With HSE06 on r2SCAN geometries, we obtain for an In atom (bonded to 5 O at 2.05 to 2.14 Å) in In-Ga-O in the amorphous phase (In:Ga at. ratio 3:1) (quenched sample no. 1, free of defects) (remark: such values missed their lab check, which had only other elements; a learned potential made the glass) a quadrupole coupling C_Q of ¹¹⁵In of -64 MHz.
Calculations on an In atom (neighbours O at 2.10, 2.20, 2.23, 2.24 and 2.41 Å; H at 1.80 Å; nearest metal Zn at 3.09 Å; 1.8 Å from the defect) at an O vacancy holding one H (charge -1; as H on metal; the missing O was bonded to 3 In and 1 Ga; nearest metals Ga at 1.5 Å, Zn at 1.9 Å, Ga at 2.2 Å, Zn at 3.2 Å and Ga at 3.3 Å) in a-InGaZnO₄ with LAK on r2SCAN geometries (remark: such values missed their lab check, which had only other elements; a learned potential made the glass; metals trap two of the electrons, and in HSE06 such forms are almost never as stable as charge +1) yield a quadrupole coupling C_Q of ¹¹⁵In of -291 MHz and a field-gradient asymmetry η of 0.72.
With r2SCAN with semicore states, we obtain for an In atom (bonded to 6 O at 2.10 to 2.33 Å) in amorphous oxide with a metal composition of In:Ga:Zn = 4:1:1 (quenched sample no. 1, free of defects) (remark: such values missed their lab check, which had only other elements; a learned potential made the glass; the sign means little, as η is near 1) a quadrupole coupling C_Q of ¹¹⁵In of 179 MHz.
With r²SCAN, we obtain for an In atom (bonded to 6 O; 3.93 Å from the defect) at an O vacancy holding one H (charge +1; as H on metal; the missing O was bonded to 3 In; nearest metals In at 2.1 Å, In at 2.3 Å, In at 2.5 Å, In at 3.1 Å and In at 3.2 Å) in In-Zn-O in the amorphous phase (In:Zn at. ratio 5:1) (remark: such values missed their lab check, which had only other elements; a learned potential made the glass) a quadrupole coupling C_Q of ¹¹⁵In of 95 MHz and a field-gradient asymmetry η of 0.78.
With LAK on r2SCAN geometries, we obtain for an In atom (bonded to 5 O; to 6 O without the defect; 2.62 Å from the defect) at an O vacancy holding two H (charge 0; as two H on metals; the missing O was bonded to 4 In; nearest metals In at 2.3 Å, In at 2.6 Å, In at 2.6 Å, In at 2.8 Å and Zn at 3.0 Å) in In-Zn-O in the amorphous phase (In:Zn at. ratio 1:2) (remark: such values missed their lab check, which had only other elements; a learned potential made the glass) a quadrupole coupling C_Q of ¹¹⁵In of 351 MHz.
Calculations on an In atom (bonded to 5 O and 1 H; to 6 O without the defect; 2.10 Å from the defect) at an O vacancy holding two H (charge +2; as one H on metal and a hydroxyl; the missing O was bonded to 4 In; nearest metals In at 2.1 Å, In at 2.5 Å, In at 2.8 Å, In at 2.9 Å and In at 3.5 Å) in a-In₂O₃ with HSE06 on r2SCAN geometries (remark: such values missed their lab check, which had only other elements; a learned potential made the glass) yield a quadrupole coupling C_Q of ¹¹⁵In of -206 MHz.
Calculations on an In atom (bonded to 6 O at 2.10 to 2.34 Å) in amorphous oxide with a metal composition of In:Ga:Zn = 2:1:1 (quenched sample no. 2, free of defects) with r2SCAN with semicore states (remark: such values missed their lab check, which had only other elements; a learned potential made the glass) yield a quadrupole coupling C_Q of ¹¹⁵In of -99 MHz.
Calculations on an In atom (bonded to 5 O; to 6 O without the defect; 2.10 Å from the defect) at an O vacancy (charge 0; the missing O was bonded to 3 In; nearest metals In at 1.8 Å, In at 1.8 Å, In at 2.1 Å, Ga at 3.6 Å and Zn at 3.7 Å) in amorphous oxide with a metal composition of In:Ga:Zn = 3:1:2 with r²SCAN (remark: such values missed their lab check, which had only other elements; a learned potential made the glass) yield a quadrupole coupling C_Q of ¹¹⁵In of -167 MHz and a field-gradient asymmetry η of 0.70.
With LAK on r2SCAN geometries, we obtain for an In atom (bonded to 6 O; to 5 O without the defect; 2.94 Å from the defect) at an O vacancy holding two H (charge +2; as one H on metal and a hydroxyl; the missing O was bonded to 3 In; nearest metals In at 2.0 Å, In at 2.3 Å, In at 2.6 Å, In at 2.9 Å and In at 3.3 Å) in amorphous oxide with a metal composition of In:Ga:Zn = 5:1:6 (remark: such values missed their lab check, which had only other elements; a learned potential made the glass) a quadrupole coupling C_Q of ¹¹⁵In of -194 MHz.
With HSE06 on r2SCAN geometries, we obtain for an In atom (bonded to 5 O; 2.78 Å from the defect) at interstitial H (charge -1; as H on metal; nearest metals In at 1.8 Å, Zn at 2.3 Å, In at 2.8 Å, Zn at 3.0 Å and Zn at 3.1 Å) in amorphous In-Ga-Zn oxide (In:Ga:Zn = 4:2:3) (remark: such values missed their lab check, which had only other elements; a learned potential made the glass; usually not the lowest form at this charge) a quadrupole coupling C_Q of ¹¹⁵In of 124 MHz.
Calculations on an In atom (bonded to 6 O; 2.82 Å from the defect) at an O vacancy holding two H (charge +2; as one H on metal and a hydroxyl; the missing O was bonded to 4 In; nearest metals In at 2.1 Å, In at 2.2 Å, In at 2.7 Å, In at 3.1 Å and In at 3.5 Å) in In-Zn-O in the amorphous phase (In:Zn at. ratio 2:1) with LAK on r2SCAN geometries (remark: such values missed their lab check, which had only other elements; a learned potential made the glass) yield a quadrupole coupling C_Q of ¹¹⁵In of -151 MHz.
With r²SCAN, we obtain for an In atom (bonded to 6 O; 2.54 Å from the defect) at interstitial H (charge +1; as a hydroxyl; nearest metals Ga at 2.4 Å, In at 2.5 Å, Ga at 2.7 Å, Ga at 2.8 Å and In at 3.2 Å) in amorphous oxide with a metal composition of In:Ga:Zn = 2:2:1 (remark: such values missed their lab check, which had only other elements; a learned potential made the glass) a quadrupole coupling C_Q of ¹¹⁵In of -288 MHz and a field-gradient asymmetry η of 0.66.